Calculated properties

Q: What does B2GP-PLYP-D3(BJ)//ωB97X-D3(BJ) give for the NH2⁻ + SnF(NH2)2 fragmentation channel in DEA to gaseous SnF(NH2)3 (remark: not checked against measurements)?
A: The 0 K thermochemical limit for the reaction is 2.42 eV.

Task: estimate the r2SCAN-D4//ωB97X-D3(BJ) result for the gas-phase dissociative electron attachment e⁻ + Mo(NtBu)F2 → MoF2⁻ + NtBu (remark: not checked against measurements; a ground state's spin is unsure).
Answer: 0 K thermochemical limit for the reaction 3.51 eV

Task: estimate the r2SCAN result for K interstitial migration in α-GaN (path: the lowest for long-range travel within one plane, charge +1) (remark: a rival form or path lies close; it may have changed its form; not checked against measurements).
Answer: migration barrier Em (ε_biaxial = -2%, (001) plane) 0.844 eV

Q: What does r2SCAN+rVV10//rev-vdW-DF2 give for the reaction Al(acac)(CH3)* → Al(CH3)* + acac* on Al-terminated θ-CuAl2(001) (acac: acetylacetonate) (remark: this method puts whole depositions too far uphill; the surface itself rearranges)?
A: The energy of reaction with all species adsorbed separately is 0.56 eV.

Q: What does r2SCAN+rVV10 give for the etch step (*O)3Si(OH) + H2O(g) → (*O)2Si(OH)2 + *OH (H2O breaking the Si-O back bond) on trimethylsilylated amorphous SiO2 (2.1 OSi(CH3)3 nm⁻², 2.1 OH nm⁻²) (Si site with initial Si-O bond lengths of 1.60, 1.61, 1.62 and 1.65 Å, cleavage of the 1.65 Å bond, 1.45 nm² surface cell) (remark: one patch of a glass that a learned potential made; one site of one small amorphous model; charges from the smooth valence density)?
A: The net atomic charge of the reacting Si in the TS from Bader analysis is 3.24 e and the net atomic charge of the reacting H in the TS from Bader analysis is 0.74 e.

Task: estimate the r2SCAN on r2SCAN+rVV10 geometries result for a surface Mo atom (bonded to 10 Mo, and to Cl and Hf of the adsorbate; 0.1 Å above the adsorbate-free surface's top heavy atom; one of 3 alike) beside the adsorbed product of the step HfCl4 → HfCl3* + Cl* on Mo(110) (clean surface) (θ = 0.89 nm⁻²) (remark: the product may have lower forms).
Answer: ground-state q_Bader(Mo) 0.09 e, Bader charge on Mo in the core-hole state, including the charge of the hole -0.35 e and max–min spread in initial-state Mo 3d5/2 chemical shifts among like atoms 0.07 eV

Task: estimate the B2GP-PLYP-D3(BJ)//ωB97X-D3(BJ) result for the gas-phase dissociative ionization e⁻ + FeH2(CO) → FeH2⁺ (rearranged) + CO + 2 e⁻ (remark: not checked against measurements; a ground state's spin is unsure).
Answer: 0 K thermochemical limit for the reaction 7.85 eV

Task: estimate the PBEsol on HSE06 geometries result for a vacancy of O next to a vacancy of Zr in monoclinic ZrO2 [P21/c] (charge -1, spin 1/2, on the O site with 3 Zr at a mean 2.09 Å, about C1 symmetry, nucleus: Zr with 7 O at 2.06 to 2.26 Å, 2.22 Å from the atom with the most spin) (remark: this charge is never the stable one).
Answer: ⁹¹Zr nuclear quadrupole coupling constant (NQCC) -25.6 MHz and atomic spin population (Voronoi partitioning) -0.013 electrons

Q: What does rev-vdW-DF2 give for the band of the symmetric Mo-F stretch of F bonded to Mo (mixed with the bend of OH bonded to two Al; one mode per cell) at the reacting site after the step O-H* + O-MoF5* → (O)2MoF4* + HF (earlier: MoF6 binds at O-H and loses F as HF) on hydroxylated α-Al2O3(0001) slab bearing 15.3 bridging OH per square nanometer of surface (in-plane cell area of 1.4 nm²) (remark: not checked against measurements; the product may have lower forms; less sure, as it couples to atoms that were held)?
A: The IR intensity per cell from the dynamic dipole normal to the surface is 41 km/mol.

Task: estimate the r2SCAN+rVV10 result for Mo(NtBu)2(NMe2)2 adsorbed on β-Si3N4(0001) with 6.0 F and 6.0 NH per nm² (not dissociated, surface concentration 0.67E14 cm-2) (remark: not checked against measurements).
Answer: binding energy to the surface (negative if bound) -0.77 eV

Q: What does PBEsol give for the band of the bend of GeH bonded to three Si (2 modes per cell) on hydrogen-covered (100) face of Si0.5Ge0.5 (2×1 phase, one H bound to each dimer atom) (in-plane cell area of 1.2 nm²) (remark: not checked against measurements; one random arrangement of the alloy; rough, from few k-points)?
A: The infrared intensity per cell, sum of the two in-plane polarizations is 350 km/mol.

Q: What does ωB97M-V with measured sublimation enthalpies and rev-vdW-DF2's formation energy of the solid give for the reaction Ru(Me-amd)2(CO)2(g) + SiCl4(g) → RuSi(s) + 2 CH3NCCH2(g) + 1/4 C2H4(g) + 3/2 HCN(g) + 2 CO(g) + 4 HCl(g) + 1/2 NH3(g) (Me-amd: N,N'-dimethylacetamidinate) (remark: this method missed its lab check)?
A: The 298 K reaction enthalpy is 7.82 eV.

Task: estimate the r2SCAN+rVV10 result for Al0.75Sc0.25N (wurtzite), Zn content 4.17% and Zr content 4.17% of cation sites (0 GPa, Al32Sc12Zr2Zn2N48 quasirandom supercell, single configuration, one polar domain).
Answer: clamped-ion term e33^(0) -0.54 C/m², e33, ionic part 2.91 C/m² and clamped-ion elastic constant C33 377 GPa

Task: estimate the B2GP-PLYP-D3(BJ)//ωB97X-D3(BJ) result for gas-phase BrCN fragmenting into CBr and atomic nitrogen (parent molecule: cyanogen bromide) (remark: not checked against measurements).
Answer: D_0 8.06 eV

Q: What does ωB97X-D3(BJ) give for an intermediate in the gas-phase ligand-exchange reaction AlF3 + BCl3 → AlClF2 + BCl2F (2S+1 = 1, both reactant-side and product-side bonds present)?
A: The ΔS with respect to the free reactants at 298 K and 1 bar is -153.4 J/(mol K) and the total Hirshfeld charge of the reactant 1 fragment is -0.02 e.

Task: estimate the BEEF-vdW on rescaled rev-vdW-DF2 geometries result for H absorbed interstitially just under the (100) surface of Pd (H: 1.6 at./nm², strongest-binding site 2.15–4.3 Å deep) (remark: the same calculation in rev-vdW-DF2 missed its lab check on pure metals).
Answer: E_abs = E(host + H) − E(host) − ½ E(H2, gas) 0.13 eV and energy relative to the adsorbed state H* 0.36 eV

Q: What does PBE0-D3(BJ)/SMD//B3LYP-D4 with no outer waters give for the aqueous conversion of [Y(HO2)2(H2O)5]⁺ (distorted tricapped trigonal prismatic, singlet, ligand bound by 2 O and 2 OH, protonated at coordinated O ×2) to [Y(HO2)2(H2O)4]⁺ (dodecahedral, singlet, ligand bound by 2 O and 2 OH, protonated at coordinated O ×2) (balanced by liquid water; ligand, in any protonation state: peroxide) (remark: not checked against measurements)?
A: The standard ΔG at 25 °C is -17.8 kJ/mol.

Q: What does transition-state theory on r2SCAN+rVV10 (no better than guessing on published processes) give for the initial uptake of RuO4 after the inhibitor benzotriazole (100 Pa; a layer with a one-molecule gap in each cell wherever it stays) on bare Cu(111) versus methylated amorphous SiO2 (a model of SiOCH), with 2.8 Si-CH3 and 1.4 OH per nm² (precursor at 10 Pa) (remark: this method missed its lab check on sticking probabilities; first steps on ideal surfaces, not a film's selectivity; one patch of a glass that a learned potential made; the slab may have a lower form; this approach missed its lab check on selectivity; uptake on Cu(111) is rough; uptake on SiOCH may be too low)?
A: The log10(R_Cu(111)/R_SiOCH) for uptake at 150 °C is 13.2, the log10(R_Cu(111)/R_SiOCH) for uptake at 250 °C is 11.3 and the log10(R_Cu(111)/R_SiOCH) for uptake at 350 °C is 9.8.

Q: What does HSE06 give for interstitial H near the interface of SiO2 on Si(001) under 1.5% biaxial compression (5.7 Å into the amorphous SiO2 from interface 1, bonded to 1 O at charge +1, bonded to 1 Si at charge -1, Fermi level at the VBM of Si, against H2 molecules) (remark: one site in one model; not checked against measurements)?
A: The defect formation energy in charge state +1 is 0.89 eV, the defect formation energy in charge state 0 is 2.47 eV and the defect formation energy in charge state -1 is 2.72 eV.

Q: What does r2SCAN+rVV10 give for the reaction Si-H* + Si2H6 → Si-SiH3* + SiH4 on Si(110), with one H on each top Si atom (1.25 nm² cell) (remark: this method missed its lab check on barriers)?
A: The energy barrier with respect to the adsorbed state is 2.34 eV and the ETS relative to the separated reactants is 2.12 eV.

Q: What does r2SCAN molecular dynamics give for a primary C recoil in SiC [F-43m, no. 216] (4-fold coordinated by Si, 184 atoms in the cell, 0 K, knock-on direction ≈3° from [111] and 68° from an outward bond vector, Si atom 3.2 Å ahead and 1.6 Å off that line, one run with recoil energy 20.6 eV)?
A: The final N_vac(C) is 0.00, the final N_vac(Si) is 0.00, the number of displaced atoms remaining (interstitial, off-site or antisite) is 1, the number of atoms relocated to another lattice site of their own species is 1 and the final distance of the primary recoil atom from its original lattice site is 2.9 Å.

Q: What does rev-vdW-DF2 give for the transition state for F diffusion into Al(111) (F coverage 2.0 × 10¹⁴ cm⁻², lowest-energy adsorption site ↔ lowest-energy subsurface site no deeper than 2.15 Å)?
A: The vertical position of F above the clean surface's outermost atoms is -0.45 Å, the shortest F–Al distance is 2.03 Å and the Bader charge on F is -1.16 e.

Task: estimate the ωB97M-V//ωB97X-D3(BJ) result for gaseous B(CF3) (name: (trifluoromethyl)boron).
Answer: B-centred 2p character of the orbital holding the additional electron in the structurally relaxed anion 83 %, C-centred 2p character of the orbital holding the additional electron in the structurally relaxed anion 7 %, F-centred 2p character of the orbital holding the additional electron in the structurally relaxed anion 5 % and RMS orbital radius of the additional electron in the relaxed negative ion 1.8 Å

Q: What does r2SCAN on a learned potential's geometries give for an excess hydrogen atom in a-Pd80Si20 (mean of the per-cell values) (remark: a learned potential made the glass; too high, as those sites weren't relaxed in DFT)?
A: The median energy of its other sites above the most stable is 0.27 eV.